First-principles data

## AlGa$_{4}$N$_{3}$P$_{2}$ [C2, #5], (100) facet, 3.8 Å thick
DFT-PBEsol results
mean nearest-neighbor separation: 1.972 Å
vertical distance between the film's topmost and bottommost nuclei: 2.548 Å
shortest interatomic distance: 1.866 Å

## La2Rh2Pd [P4/mbm], (101) surface, 5.1 Å film
DFT-r2SCAN results
mean nearest-neighbor separation: 2.599 Å
vertical distance between the film's topmost and bottommost nuclei: 4.339 Å
shortest interatomic distance: 2.483 Å